When those unreacted O-H bonds that were held in place (3 per cell) around the step O-H* + O-SiCl3* → (O)2SiCl2* + HCl (earlier: SiCl4 binds at O-H and loses Cl as HCl) on amorphous SiO2 slab bearing 4.1 OH per square nanometer of surface (in-plane cell area of 1.5 nm²) is calculated with finite-field PBEsol (remark: not checked against measurements; one small patch, and a learned potential made the glass; each bond is taken as a local mode), the total IR int. of their str. modes (before step, out-of-plane E-field) is 147 km/mol.
We ran r2SCAN on an O atom (bonded to 2 In and 1 Ga; 3.35 Å from the defect) at an O vacancy holding two H (charge 0; as two H on metals; the missing O was bonded to 1 In, 1 Ga and 1 Zn; nearest metals Ga at 1.7 Å, Zn at 2.0 Å, In at 2.6 Å, Zn at 3.0 Å and In at 3.6 Å) in low-density amorphous InGaZnO4 (5.24 g/cm³) (remark: not checked against measurements; a learned potential made the glass; includes a lasting rearrangement of the glass; with the core hole its sign may differ) and found that its initial-state O 1s core-level binding energy shift relative to the O average in the defect-free film is -0.23 eV and its initial-state O 1s core-level shift (CLS) from the same atom's binding energy in the pristine structure is 0.09 eV.
When an ordered monolayer of the carboxylic acid C7HF5O2 (R-COOH → RCOO* + H*, R = pentafluorophenyl, H* on a surface anion) on clean anatase TiO2(101) surface (grafting density 2.07 molecules/nm², 2 per simulation cell) is calculated with rev-vdW-DF2 (remark: this kind of calculation missed its lab check; such tilts were far too large), the average cant angle of the tails, measured from the surface normal is 51.5 deg.
We ran r2SCAN on cubic zirconium mononitride (ZrN) [Fm-3m, #225] ((110)[1-10] shear superimposed on a constant hydrostatic tensile stress of 2 GPa, other stress components relaxed, stress and strain relative to the hydrostatic state) (remark: past the first instability in r2SCAN) and found that its minimum eigenvalue of the acoustic tensor at 14% shear strain is 54.9 GPa and its minimum eigenvalue of the acoustic tensor at 17.5% shear strain is 7.0 GPa.
When a surface Hf atom (bonded to 6 O, and to Cl of the adsorbate; 3.9 Å below the adsorbate-free surface's top heavy atom) beside intact adsorbed TiCl4 on amorphous HfO2 with 6.7 F per nm² (coverage 0.84 per nm²) is calculated with r2SCAN ΔSCF on r2SCAN+rVV10 geometries (remark: its lab check passed, but had no case like this; one small patch, and a learned potential made the glass; the surface is metastable, as it has a lower form; a bond of the surface opens; less sure for a transition metal in a compound), the Hf 4f7/2 CLS relative to the substrate component is 0.54 eV, the ΔBE_initial(Hf 4f7/2) vs. substrate peak is 0.64 eV and the Hf 4f7/2 XPS shift due to final-state effects, measured from the substrate's own peak is -0.10 eV.
When a freestanding (-111)-oriented monoclinic ZrO2 (P21/c) thin film with a thickness of 6 cation layers (H2O-covered faces (2 per face), doped with 2 La on Zr sites and 1 O vacancy per 44 Å² cell, dopants one cation layer below the surface) is calculated with one-shot HSE06 on r2SCAN+rVV10 orbitals and geometries (remark: not checked against measurements; sensitive to the arrangement of H; the k-mesh can miss a band edge), the ionization energy of the surface near the dopants is 6.89 eV, the far-side ionization potential (IP) is 7.31 eV, the electron affinity Eea of the film face nearer the dopant atoms is 1.56 eV, the electron affinity χ on the far side of the film is 1.98 eV and the calculated energy gap (counting any surface states) is 5.3 eV.
When Ir(CH2CHCH2)(CO)3* + O* -> Ir(CH2CHCH2)(CO)2* + CO2* on Ir (211) is calculated with harmonic transition-state theory on r2SCAN+rVV10//rev-vdW-DF2 (remark: the same calculation in rev-vdW-DF2 missed its lab check on barriers), the 200 °C forward rate constant per site at unit coverages, log10(k/s⁻¹) is 4.9, the 300 °C forward rate constant per site at unit coverages, log10(k/s⁻¹) is 6.2, the 400 °C forward rate constant per site at unit coverages, log10(k/s⁻¹) is 7.1 and the log10 of the site-normalized backward rate constant in s⁻¹ at unit coverages, 300 °C is -4.2.
When an O vacancy near the interface of HfO2/SiO2 on the Si(110) substrate (a-SiO2 on the top Si(110) face, 1.9 Å into the SiO2 from interface 1, site coordination 2 Si) is calculated with HSE06 (remark: one site in one model; one charge is only metastable; a nearby site is lower; a lower state of another sort isn't counted; this method missed its lab check), the thermodynamic charge-state transition energy (+1/0) from the top of the silicon valence band is -0.84 eV, the (+1/0) charge transition level below the CBM of Si is 1.96 eV, the (+1/0) charge transition level above the VBM of amorphous SiO2 is 2.77 eV, the E_CBM(a-SiO2) − ε(+1/0) is 4.71 eV, the (+1/0) charge transition level above the VBM of amorphous HfO2 is 2.02 eV and the E_CBM(a-HfO2) − ε(+1/0) is 3.54 eV.